Simulation summary

A (110)-oriented surface of tetragonal calcium zinc nitride (Ca2ZnN2) in I4/mmm, #139 was studied in r2SCAN (remark: on (110), N next to Ca, H to Ca and N), where its r2SCAN activation energy for dissociation of adsorbed NH3 equals 0.42 eV and its NH3 dissociation TS energy (r2SCAN) equals -0.17 eV.
Within r2SCAN, triclinic Al2Na2Si2Te2Se5S in P1, #1 is found to have a r2SCAN high-frequency relative permittivity of 4.94.
Within r2SCAN, ZrMo2O8 in P4/nnc is found to have a net magnetization of 0.0 Bohr magnetons per atom.
As measured, In2Se (phase not stated) has a density of 6.17 g/cm³. Within r²SCAN+rVV10, trigonal diindium selenide (In2Se) in P-3m1, #164 is found to have a calculated density of 6.41 g/cm3, a ΔE vs. competing phases of 49 meV per atom, a cohesive energy per atom of 3.05 eV atom⁻¹ and a DOS at EF of 0.29 per eV per atom.